DFT results

Q: What does GGA-PBEsol give for wolframite-type ScTaO4 (P2/c)?
A: The cell length a is 4.797 Å, the lattice constant b is 5.670 Å, the lattice parameter c is 5.093 Å, the calculated density is 6.951 g/cm3, the average nearest-neighbour interatomic distance is 1.951 Å and the lattice angle β of the conventional cell is 91.41 °.